DFT results

amorphous InGaZnO_x (In/Ga/Zn molar ratio 3/1/2), O atom (bonded to 2 In and 1 Zn; 3.22 Å from the defect) at an O vacancy (charge 0; the missing O was bonded to 3 In; nearest metals In at 1.8 Å, In at 1.8 Å, In at 2.1 Å, Ga at 3.6 Å and Zn at 3.7 Å) by HSE06 on r2SCAN geometries (remark: such values missed their lab check; a learned potential made the glass) => ¹⁷O NMR quadrupolar coupling parameter C_Q 3.68 MHz